Calculated properties

Formula & Space group & System & Method & Result \\
\hline
CoNi$_3$Cu$_2$ & P$\bar{3}$m1 & - & r2SCAN & magnetization M 0.6 Bohr magnetons per atom \\
Mo$_3$Pt$_5$ & P4/mmm & - & SevenNet-0 (machine-learned potential) & mean atomic volume 16 Å³/atom \\
SrCuCrS3 & P21/m & spins 90° spiral & PBEsol & magnetization M 0.0 Bohr magnetons per atom \\
YRuIr & Imma & -2.4% biaxial strain parallel to (001) & r2SCAN & elastic strain energy 14.19 meV/atom; average in-plane stress (σ$_{xx}$ + σ$_{yy}$)/2 (tensile > 0) -5.384 GPa \\
Lu$_2$S$_3$ & R$\bar{3}$m & (0001)-plane biaxial strain: +2%, cell clamped out of plane & HSE06+D3 & electron effective mass 0.61 m₀ \\
Fe$_{14}$CoPd & I4/mmm & - & r2SCAN & D(E) averaged from about 0.4 eV below to about 0.4 eV above E$_F$ 0.538 states/eV per atom; DOS spin polarization near E$_F$ -45.71 %; maximum spin magnetic moment on a single atom 2.763 μB \\
Sc$_2$HfZr$_2$Co$_2$ & P1 & uniaxially strained by -2% along [100] & PBEsol & mean atomic volume 19 Å³/atom \\
Pd$_3$Pb & Pm$\bar{3}$m & - & r²SCAN+rVV10 & D(E) averaged from about 0.2 eV below to about 0.2 eV above E$_F$ 0.324 states/eV per atom; Fermi-surface average of v$_F$ 2.331 10⁵ m/s \\